Relaxed structures from a DFT study of atomic F adsorbed on Ir(111) precovered with 23.3 B per nm²

They can include metastable forms and reference structures, such as a clean host or a free molecule. Learned potentials proposed many of the starting structures, and made any amorphous part.

A slab (B24FIr96), relaxed in rev-vdW-DF2 with the first 64 atoms held:
121
Lattice="10.9144 0 0 -5.4572 9.4522 0 0 0 27.5" pbc="T T F"
Ir 1.364 0.788 6
Ir 4.093 0.788 6
Ir 6.822 0.788 6
Ir 9.55 0.788 6
Ir 0 3.151 6
Ir 2.729 3.151 6
Ir 5.457 3.151 6
Ir 8.186 3.151 6
Ir -1.364 5.514 6
Ir 1.364 5.514 6
Ir 4.093 5.514 6
Ir 6.822 5.514 6
Ir -2.729 7.877 6
Ir 0 7.877 6
Ir 2.729 7.877 6
Ir 5.457 7.877 6
Ir 0 0 8.228
Ir 2.729 0 8.228
Ir 5.457 0 8.228
Ir 8.186 0 8.228
Ir -1.364 2.363 8.228
Ir 1.364 2.363 8.228
Ir 4.093 2.363 8.228
Ir 6.822 2.363 8.228
Ir -2.729 4.726 8.228
Ir 0 4.726 8.228
Ir 2.729 4.726 8.228
Ir 5.457 4.726 8.228
Ir -4.093 7.089 8.228
Ir -1.364 7.089 8.228
Ir 1.364 7.089 8.228
Ir 4.093 7.089 8.228
Ir 0 1.575 10.456
Ir 2.729 1.575 10.456
Ir 5.457 1.575 10.456
Ir 8.186 1.575 10.456
Ir -1.364 3.938 10.456
Ir 1.364 3.938 10.456
Ir 4.093 3.938 10.456
Ir 6.822 3.938 10.456
Ir -2.729 6.301 10.456
Ir 0 6.301 10.456
Ir 2.729 6.301 10.456
Ir 5.457 6.301 10.456
Ir -4.093 8.665 10.456
Ir -1.364 8.665 10.456
Ir 1.364 8.665 10.456
Ir 4.093 8.665 10.456
Ir 1.364 0.788 12.684
Ir 4.093 0.788 12.684
Ir 6.822 0.788 12.684
Ir 9.55 0.788 12.684
Ir 0 3.151 12.684
Ir 2.729 3.151 12.684
Ir 5.457 3.151 12.684
Ir 8.186 3.151 12.684
Ir -1.364 5.514 12.684
Ir 1.364 5.514 12.684
Ir 4.093 5.514 12.684
Ir 6.822 5.514 12.684
Ir -2.729 7.877 12.684
Ir 0 7.877 12.684
Ir 2.729 7.877 12.684
Ir 5.457 7.877 12.684
Ir 2.748 0.007 14.912
Ir 8.172 0.004 14.901
Ir 1.374 2.374 14.883
Ir 4.108 2.352 14.866
Ir 9.545 2.358 14.893
Ir 0 4.732 14.902
Ir 2.722 4.745 14.859
Ir 5.467 4.728 14.853
Ir 8.172 4.715 14.875
Ir 1.345 7.088 14.941
Ir 4.105 7.097 14.918
Ir 6.823 7.082 14.886
Ir -5.446 9.446 14.878
Ir 0.002 9.448 14.936
Ir 6.838 2.386 14.96
Ir -1.348 7.098 14.952
Ir 4.083 3.941 16.997
Ir 0.042 1.563 17.053
Ir 2.754 1.6 17.116
Ir -1.308 3.855 17.139
Ir -2.724 6.306 17.076
Ir -4.078 8.627 17.096
Ir 8.175 1.547 17.195
Ir 5.485 1.562 17.234
Ir 1.404 3.885 17.232
Ir 2.757 6.279 17.2
Ir 5.471 6.327 17.207
Ir 1.297 8.636 17.237
Ir 4.118 8.624 17.239
Ir 6.829 3.891 17.413
Ir -0.014 6.268 17.543
Ir -1.429 8.695 17.52
B -2.566 4.779 18.523
B 5.322 4.799 18.561
B 2.692 9.31 18.74
B 9.493 0.94 18.755
B 4.146 2.198 18.797
B 0.03 3.281 18.868
B 2.614 4.771 18.878
B -0.885 4.837 19.026
B -1.792 6.327 19.014
B 3.363 7.478 19.032
B 5.05 7.464 19.038
B -2.793 7.634 18.999
B -5.427 9.409 18.95
B 4.794 0.551 19.101
B 3.107 0.793 19.069
B 0.855 4.904 19.058
B 1.745 6.412 19.061
B 4.023 3.893 19.22
B 0.09 1.643 19.31
B 5.681 3.236 19.276
B -4.302 8.254 19.345
B 1.496 0.598 19.424
B 0.595 9.036 19.356
B 1.849 8.072 19.57
F 6.344 2.852 20.377

A slab (B24FIr96), relaxed in rev-vdW-DF2 with the first 64 atoms held:
121
Lattice="10.9144 0 0 -5.4572 9.4522 0 0 0 27.5" pbc="T T F"
Ir 1.364 0.788 6
Ir 4.093 0.788 6
Ir 6.822 0.788 6
Ir 9.55 0.788 6
Ir 0 3.151 6
Ir 2.729 3.151 6
Ir 5.457 3.151 6
Ir 8.186 3.151 6
Ir -1.364 5.514 6
Ir 1.364 5.514 6
Ir 4.093 5.514 6
Ir 6.822 5.514 6
Ir -2.729 7.877 6
Ir 0 7.877 6
Ir 2.729 7.877 6
Ir 5.457 7.877 6
Ir 0 0 8.228
Ir 2.729 0 8.228
Ir 5.457 0 8.228
Ir 8.186 0 8.228
Ir -1.364 2.363 8.228
Ir 1.364 2.363 8.228
Ir 4.093 2.363 8.228
Ir 6.822 2.363 8.228
Ir -2.729 4.726 8.228
Ir 0 4.726 8.228
Ir 2.729 4.726 8.228
Ir 5.457 4.726 8.228
Ir -4.093 7.089 8.228
Ir -1.364 7.089 8.228
Ir 1.364 7.089 8.228
Ir 4.093 7.089 8.228
Ir 0 1.575 10.456
Ir 2.729 1.575 10.456
Ir 5.457 1.575 10.456
Ir 8.186 1.575 10.456
Ir -1.364 3.938 10.456
Ir 1.364 3.938 10.456
Ir 4.093 3.938 10.456
Ir 6.822 3.938 10.456
Ir -2.729 6.301 10.456
Ir 0 6.301 10.456
Ir 2.729 6.301 10.456
Ir 5.457 6.301 10.456
Ir -4.093 8.665 10.456
Ir -1.364 8.665 10.456
Ir 1.364 8.665 10.456
Ir 4.093 8.665 10.456
Ir 1.364 0.788 12.684
Ir 4.093 0.788 12.684
Ir 6.822 0.788 12.684
Ir 9.55 0.788 12.684
Ir 0 3.151 12.684
Ir 2.729 3.151 12.684
Ir 5.457 3.151 12.684
Ir 8.186 3.151 12.684
Ir -1.364 5.514 12.684
Ir 1.364 5.514 12.684
Ir 4.093 5.514 12.684
Ir 6.822 5.514 12.684
Ir -2.729 7.877 12.684
Ir 0 7.877 12.684
Ir 2.729 7.877 12.684
Ir 5.457 7.877 12.684
Ir 5.471 4.725 14.847
Ir 2.739 0.006 14.914
Ir 8.175 0.001 14.895
Ir 4.104 2.348 14.864
Ir 1.369 2.371 14.891
Ir 9.55 2.356 14.913
Ir 0.001 4.73 14.902
Ir 2.722 4.739 14.853
Ir 8.174 4.713 14.88
Ir -1.35 7.101 14.938
Ir 1.346 7.09 14.937
Ir 4.11 7.092 14.895
Ir 6.82 7.089 14.875
Ir -5.441 9.445 14.897
Ir 0.006 9.443 14.943
Ir 6.847 2.37 14.955
Ir 4.089 3.956 16.99
Ir 0.034 1.536 17.107
Ir 2.755 1.616 17.115
Ir -2.722 6.322 17.051
Ir 8.209 1.535 17.196
Ir -1.288 3.87 17.163
Ir 1.406 3.898 17.228
Ir 2.762 6.284 17.174
Ir 5.473 6.328 17.159
Ir -4.089 8.649 17.188
Ir 4.119 8.613 17.192
Ir 5.485 1.558 17.264
Ir 1.31 8.656 17.25
Ir 6.887 3.936 17.394
Ir -0.002 6.295 17.523
Ir -1.415 8.71 17.501
B -2.544 4.828 18.534
B 5.326 4.887 18.602
B 9.644 0.818 18.729
B 5.438 3.206 18.711
B 2.782 9.298 18.74
B 2.624 4.791 18.849
B 4.094 2.157 18.873
B 0.046 3.365 18.915
B -2.911 7.712 18.919
B -0.88 4.928 19.028
B -1.812 6.435 18.954
B 1.767 6.443 19.043
B 5.044 7.403 19.03
B 3.379 7.491 19.004
B 4.815 0.511 19.116
B 3.125 0.744 19.056
B 0.867 4.955 19.053
B 1.496 0.528 19.24
B 0.145 1.719 19.251
B 4.025 3.927 19.261
B -4.461 8.297 19.36
B 0.646 9.042 19.382
B 1.897 8.087 19.579
B 0.043 0.228 20.098
F 10.626 0.104 21.39

A slab (B24FIr96), relaxed in rev-vdW-DF2 with the first 64 atoms held:
121
Lattice="10.9144 0 0 -5.4572 9.4522 0 0 0 27.5" pbc="T T F"
Ir 1.364 0.788 6
Ir 4.093 0.788 6
Ir 6.822 0.788 6
Ir 9.55 0.788 6
Ir 0 3.151 6
Ir 2.729 3.151 6
Ir 5.457 3.151 6
Ir 8.186 3.151 6
Ir -1.364 5.514 6
Ir 1.364 5.514 6
Ir 4.093 5.514 6
Ir 6.822 5.514 6
Ir -2.729 7.877 6
Ir 0 7.877 6
Ir 2.729 7.877 6
Ir 5.457 7.877 6
Ir 0 0 8.228
Ir 2.729 0 8.228
Ir 5.457 0 8.228
Ir 8.186 0 8.228
Ir -1.364 2.363 8.228
Ir 1.364 2.363 8.228
Ir 4.093 2.363 8.228
Ir 6.822 2.363 8.228
Ir -2.729 4.726 8.228
Ir 0 4.726 8.228
Ir 2.729 4.726 8.228
Ir 5.457 4.726 8.228
Ir -4.093 7.089 8.228
Ir -1.364 7.089 8.228
Ir 1.364 7.089 8.228
Ir 4.093 7.089 8.228
Ir 0 1.575 10.456
Ir 2.729 1.575 10.456
Ir 5.457 1.575 10.456
Ir 8.186 1.575 10.456
Ir -1.364 3.938 10.456
Ir 1.364 3.938 10.456
Ir 4.093 3.938 10.456
Ir 6.822 3.938 10.456
Ir -2.729 6.301 10.456
Ir 0 6.301 10.456
Ir 2.729 6.301 10.456
Ir 5.457 6.301 10.456
Ir -4.093 8.665 10.456
Ir -1.364 8.665 10.456
Ir 1.364 8.665 10.456
Ir 4.093 8.665 10.456
Ir 1.364 0.788 12.684
Ir 4.093 0.788 12.684
Ir 6.822 0.788 12.684
Ir 9.55 0.788 12.684
Ir 0 3.151 12.684
Ir 2.729 3.151 12.684
Ir 5.457 3.151 12.684
Ir 8.186 3.151 12.684
Ir -1.364 5.514 12.684
Ir 1.364 5.514 12.684
Ir 4.093 5.514 12.684
Ir 6.822 5.514 12.684
Ir -2.729 7.877 12.684
Ir 0 7.877 12.684
Ir 2.729 7.877 12.684
Ir 5.457 7.877 12.684
Ir 2.753 -0.001 14.905
Ir 8.179 0.001 14.889
Ir 1.382 2.37 14.883
Ir 4.102 2.36 14.859
Ir 6.833 2.379 14.938
Ir 9.537 2.358 14.885
Ir 0.006 4.732 14.895
Ir 2.725 4.741 14.865
Ir 5.466 4.745 14.879
Ir 8.172 4.715 14.881
Ir -4.086 7.081 14.898
Ir -1.348 7.089 14.944
Ir 1.349 7.08 14.947
Ir 4.104 7.093 14.939
Ir 5.453 9.442 14.862
Ir 0.002 9.45 14.904
Ir 0.006 1.585 17.021
Ir 4.084 3.954 17.005
Ir -1.299 3.861 17.131
Ir -2.682 6.316 17.088
Ir -4.096 8.721 17.115
Ir 1.313 8.666 17.137
Ir 5.463 1.538 17.229
Ir 8.185 1.527 17.18
Ir 2.733 1.607 17.195
Ir 1.407 3.892 17.232
Ir 2.74 6.279 17.256
Ir 5.518 6.346 17.348
Ir 4.076 8.608 17.271
Ir 6.88 3.916 17.389
Ir -1.433 8.66 17.421
Ir 0.014 6.282 17.595
B -2.53 4.77 18.537
B 5.326 4.779 18.633
B 5.43 3.115 18.703
B 9.438 0.84 18.769
B 2.574 9.193 18.842
B 1.555 0.73 18.949
B 4.131 2.017 18.918
B 0.055 3.204 18.85
B 2.624 4.742 18.886
B 5.508 9.259 18.858
B 4.9 0.349 19.049
B -0.844 4.763 19.041
B -4.384 7.714 19.017
B 3.187 0.543 19.058
B 0.887 4.884 19.09
B -1.7 6.269 19.071
B 1.704 6.476 19.14
B -2.743 7.505 19.076
B 3.264 7.451 19.117
B 4.89 7.458 19.126
B 0.772 8.842 19.233
B 0.026 1.524 19.264
B 4.014 3.827 19.271
B 1.962 8.029 20.128
F 2.148 8.076 21.478

A slab (B24FIr96), relaxed in rev-vdW-DF2 with the first 64 atoms held:
121
Lattice="10.9144 0 0 -5.4572 9.4522 0 0 0 27.5" pbc="T T F"
Ir 1.364 0.788 6
Ir 4.093 0.788 6
Ir 6.822 0.788 6
Ir 9.55 0.788 6
Ir 0 3.151 6
Ir 2.729 3.151 6
Ir 5.457 3.151 6
Ir 8.186 3.151 6
Ir -1.364 5.514 6
Ir 1.364 5.514 6
Ir 4.093 5.514 6
Ir 6.822 5.514 6
Ir -2.729 7.877 6
Ir 0 7.877 6
Ir 2.729 7.877 6
Ir 5.457 7.877 6
Ir 0 0 8.228
Ir 2.729 0 8.228
Ir 5.457 0 8.228
Ir 8.186 0 8.228
Ir -1.364 2.363 8.228
Ir 1.364 2.363 8.228
Ir 4.093 2.363 8.228
Ir 6.822 2.363 8.228
Ir -2.729 4.726 8.228
Ir 0 4.726 8.228
Ir 2.729 4.726 8.228
Ir 5.457 4.726 8.228
Ir -4.093 7.089 8.228
Ir -1.364 7.089 8.228
Ir 1.364 7.089 8.228
Ir 4.093 7.089 8.228
Ir 0 1.575 10.456
Ir 2.729 1.575 10.456
Ir 5.457 1.575 10.456
Ir 8.186 1.575 10.456
Ir -1.364 3.938 10.456
Ir 1.364 3.938 10.456
Ir 4.093 3.938 10.456
Ir 6.822 3.938 10.456
Ir -2.729 6.301 10.456
Ir 0 6.301 10.456
Ir 2.729 6.301 10.456
Ir 5.457 6.301 10.456
Ir -4.093 8.665 10.456
Ir -1.364 8.665 10.456
Ir 1.364 8.665 10.456
Ir 4.093 8.665 10.456
Ir 1.364 0.788 12.684
Ir 4.093 0.788 12.684
Ir 6.822 0.788 12.684
Ir 9.55 0.788 12.684
Ir 0 3.151 12.684
Ir 2.729 3.151 12.684
Ir 5.457 3.151 12.684
Ir 8.186 3.151 12.684
Ir -1.364 5.514 12.684
Ir 1.364 5.514 12.684
Ir 4.093 5.514 12.684
Ir 6.822 5.514 12.684
Ir -2.729 7.877 12.684
Ir 0 7.877 12.684
Ir 2.729 7.877 12.684
Ir 5.457 7.877 12.684
Ir 8.171 0.006 14.903
Ir 1.375 2.358 14.864
Ir 4.107 2.358 14.853
Ir 6.824 2.373 14.918
Ir 9.546 2.359 14.883
Ir 0.001 4.745 14.906
Ir 2.714 4.733 14.871
Ir 5.475 4.746 14.884
Ir 8.183 4.729 14.905
Ir -4.082 7.08 14.925
Ir -1.355 7.076 14.936
Ir 1.359 7.067 14.915
Ir 4.096 7.089 14.921
Ir -2.712 9.433 14.906
Ir 0.007 9.432 14.926
Ir 5.463 9.438 14.87
Ir 0.036 1.579 17.019
Ir 4.095 3.933 17.006
Ir 8.247 1.544 17.143
Ir 2.748 1.609 17.106
Ir -1.275 3.896 17.143
Ir 2.703 6.209 17.136
Ir 1.404 3.871 17.226
Ir -2.659 6.322 17.185
Ir 1.415 8.622 17.205
Ir 4.087 8.625 17.166
Ir -4.068 8.657 17.222
Ir 5.541 1.498 17.281
Ir 6.879 3.911 17.336
Ir -1.364 8.709 17.261
Ir 5.435 6.341 17.419
Ir -0.011 6.41 18.372
B -2.583 4.672 18.57
B 5.338 4.731 18.646
B 5.491 3.069 18.684
B 1.409 0.711 18.906
B 9.264 0.775 18.902
B 4.11 2.031 18.852
B 0.011 3.123 18.893
B 2.693 4.598 18.92
B 5.412 9.194 18.86
B 3.013 0.659 18.989
B 4.441 7.553 19.04
B 0.054 8.49 18.977
B 2.887 8.851 19.009
B 4.654 0.384 19.085
B -0.903 4.643 19.126
B 0.908 4.653 19.145
B 6.172 7.591 19.086
B 2.002 6.1 19.243
B 1.555 7.778 19.218
B -0.116 1.448 19.255
B 4.08 3.735 19.289
B -1.915 6.104 19.315
B -3.26 6.982 19.337
B 3.047 7.372 20.079
F 3.1 7.403 21.441
